Calculated properties

formula & system & method & remark & change in s-orbital occupation in the atomic sphere relative to the same atom in the defect-free structure \\
\hline
melt-quenched amorphous InGaZnO$_{4}$ (quench rate 3 K/ps) & Zn atom (with a share of the trapped electrons; neighbours O at 1.95, 1.99 and 2.04 Å; nearest metal Zn at 2.47 Å; 1.82 Å from the defect) at an O vacancy (charge 0; the missing O was bonded to 1 Ga and 3 Zn; nearest metals Ga at 1.6 Å, Zn at 1.8 Å, Zn at 1.8 Å, Zn at 3.1 Å and Ga at 3.4 Å) & r²SCAN & a learned potential made the glass & 0.05 \\